## polar orthorhombic (space group No. 29) ZrO2 co-substituted with La (3.12% of cation sites) and Ga (3.12% of cation sites) plus compensating O-site vacancies (1.56% of O sites), fully relaxed at zero stress, one Zr30LaGaO63 special quasirandom structure, uniform switching path that exchanges the polar and spacer layers
HSE06 on r²SCAN+rVV10 geometries results
theoretical band gap Eg (at the transition state): 5.0 eV

## rutile TiO2 with 1 Ge for Ti in 8 formula units, (101) film clamped to the lattice of SnO2, space group P1
DD-PBE0 on r²SCAN+rVV10 geometries results
remark: not checked against measurements
theoretical band gap Eg: 3.5 eV

## Ca-Zr co-doped wurtzite AlN with 12.5% Ca and 12.5% Zr on the cation sites, unstressed, disorder represented by a single Al36Ca6Zr6N48 quasirandom cell
DFT-LDA results
remark: the same calculation in HSE06 missed its lab check
theoretical band gap Eg (counting any defect levels): 1.5 eV

## anatase phase of TiO2, film orientation: (001), biaxial strain: +2%, SG: I41/amd
DFT-LDA results
remark: not checked against measurements
theoretical band gap Eg: 1.9 eV